| Crystal | Space group | Method | Average electron effective mass [mₑ] |
|---|---|---|---|
| Al1 As5 B1 Ga3 | Imm2 | r2SCAN+D3(BJ) | 0.17 |
| RbLi2AcBi2 | P-3m1 | DFT-PBEsol | 0.51 |